First-principles data

Calculations on Sc on Ga's site in CuAu-I ordered InGaAs2 (space group P-4m2) (In and Ga in alternate (001) planes (the real alloy is mostly random), charge 0, atom: As with 1 Ga at 2.45 Å, 1 Sc at 2.62 Å and 2 In at 2.62 Å, 2.6 Å from the defect) with HSE06 ΔSCF on r2SCAN geometries (remark: such values missed their lab check; one k-point can split like atoms by about 0.3 eV) yield a ΔBE(As 3d) vs. defect-free bulk of -0.27 eV.
Calculations on Cu on Ga's site next to Te on As's site in zinc-blende GaAs (space group F-43m) (charge -1, atom: Te with 1 Cu at 2.56 Å and 3 Ga at 2.64 Å, part of the defect) with r2SCAN ΔSCF (remark: such values missed their lab check, which had only other elements; one k-point can split like atoms by about 0.3 eV) yield a Te 3d core-level binding energy shift relative to substitutional Te on the As site in charge state +1 of -0.76 eV, an initial-state Te 3d binding-energy shift with respect to the Te_As defect with charge +1 of -0.79 eV and a final-state relaxation contribution to the Te 3d BE shift (reference: Te on the As sublattice at charge +1) of 0.03 eV.
With LAK on r2SCAN geometries, we obtain for a Ga atom (bonded to 4 O; 2.76 Å from the defect) at an O vacancy holding one H (charge -1; as H on metal; the missing O was bonded to 1 Ga and 3 Zn; nearest metals Ga at 1.8 Å, Zn at 2.6 Å, Zn at 2.6 Å, Zn at 2.7 Å and Ga at 2.8 Å) in amorphous Ga-Zn oxide (Ga:Zn = 1:1) (remark: such values missed their lab check; a learned potential made the glass; metals trap two of the electrons; includes a lasting rearrangement of the glass) a nuclear quadrupole coupling constant C_Q of ⁷¹Ga of 19.1 MHz.
With transition-state theory on r2SCAN+rVV10 with PBEsol's prefactor, we obtain for a manganese adatom on tungsten (211) (remark: this method missed its lab check on barriers; the slab's magnetism may be an artefact; the prefactor is assumed, and may be tenfold off) a rate per path of the adatom exchange mechanism with a surface-layer atom at 25 °C of 6.1e-28 s⁻¹, a rate per path of the adatom exchange mechanism with a surface-layer atom at 100 °C of 5.9e-20 s⁻¹, a rate per path of the adatom exchange mechanism with a surface-layer atom at 250 °C of 7.6e-11 s⁻¹ and a rate per path of the adatom exchange mechanism with a surface-layer atom at 400 °C of 8.6e-06 s⁻¹.
Calculations on the aqueous-phase attack of the H₂F₃⁻ ion that cleaves the Si–N bond of Si(NH₂)(OH)₂-NHSiH₃ (a cluster representing silicon nitride) (3 additional explicit water molecules, 1 M etchant, associative mechanism) with ωB97M-V/C-PCM//B3LYP-D4 (remark: this method missed its lab check; the change with temperature is unreliable; probably overstates the barrier, as another protonated group would leave first; ωB97M-V's Si-N barriers are far below those from measured etch rates) yield a log10 of the pseudo-first-order Eyring rate constant per bond in s⁻¹ at 80 °C and 1 mol/L etchant of 6.4.
With ωB97M-V/C-PCM//B3LYP-D4 with no outer waters, we obtain for the aqueous half-reaction [WO3F(OH)]²⁻ + H2O + H⁺ + e⁻ ⇌ [WOF(OH)4]²⁻ (remark: the same calculation in ωB97M-V/SMD missed its lab check) an E°_red (vs. SHE) of -0.55 V.
Calculations on an O atom (bonded to 1 In and 2 Ga; 3.58 Å from the defect) at interstitial H (charge +1; as a hydroxyl; nearest metals Ga at 2.4 Å, Ga at 2.5 Å, In at 2.6 Å, Ga at 2.7 Å and In at 3.0 Å) in amorphous In-Ga-Zn-O (In:Ga:Zn = 1:2:1) with HSE06 on r2SCAN geometries (remark: such values missed their lab check; a learned potential made the glass) yield a ¹⁷O quadrupole coupling constant (C_Q) of 5.91 MHz.
With r2SCAN+rVV10, we obtain for the etch step (*N)SiF3 + CHF3(g) → *N(CHF2) + SiF4(g) (CHF3 breaking the last Si-N back bond; once the site has reacted with 2 HF) on amorphous Si3N4 with 4.3 F and 4.3 NH per nm² (at the Si that starts bonded to F at 1.57, F at 1.58, F at 1.58 and N at 1.67 Å, whose 1.67 Å bond breaks, 1.16 nm² cell) (remark: one patch of a glass that a learned potential made; one site of one small amorphous model; the surface is metastable, as it has a lower form) a net charge on the reacting Si atom at the transition state from Hirshfeld population analysis of 0.50 e, a net charge on the reacting C atom at the transition state from Hirshfeld population analysis of 0.33 e and a net charge on the reacting F atom at the transition state from Hirshfeld population analysis of -0.26 e.
With r2SCAN+rVV10, we obtain for the removal of one surface atom as AuCl(g) on Au(100) + 5.9 Cl/nm² (adsorbed on the bare surface) (1.34 nm^2 surface supercell) (remark: not checked against measurements; an upper bound) an E_rem, lowest value among the sites found, any ligands sourced from the surface of 3.68 eV.
With harmonic transition-state theory on optB88-vdW//rev-vdW-DF2, we obtain for the reaction C2H5* → CH3* + CH2* on Si-terminated HfSi(210) (axes b < c < a) (remark: the same calculation in rev-vdW-DF2 missed its lab check on barriers) a log10(kf/s⁻¹) at 200 °C of 0.1, a log10(kf/s⁻¹) at 300 °C of 2.4, a log10(kf/s⁻¹) at 400 °C of 4.1 and a log₁₀(k_−1/s⁻¹), reverse step, per site with θ = 1 for each reacting adsorbate, T = 300 °C of 1.6.
Calculations on interstitial H in amorphous In-Sn-Zn-O with an In:Sn:Zn atomic ratio of 1:1:1 (mean over samples, Fermi level at the conduction band minimum, against ½H₂) with r²SCAN (remark: a learned potential made the glass; the activation energy is too high, to judge by measurements on In-Ga-Zn oxides) yield a formation plus migration energy for long-range diffusion, from the lowest-energy site, charge state +1 of -0.23 eV.
Calculations on aluminum on the gallium site with added fluorine near the interface of a-HfO₂ on a-InGaZnO₄ (a-InGaZnO₄ side of interface 1, d = 1.0 Å) with HISS (remark: one site in one model; the passivant doesn't stay bonded at the defect; includes a wider rearrangement of the stack; not checked against measurements) yield a ΔE of the passivation reaction with F₂ molecules as reference, EF = midgap of a-InGaZnO₄ (ΔE < 0 exothermic) of -2.64 eV and an energy of reaction for passivation from HF with 1/2 H₂ given off, Fermi energy at midgap of amorphous InGaZnO₄ (negative = exothermic) of 0.41 eV.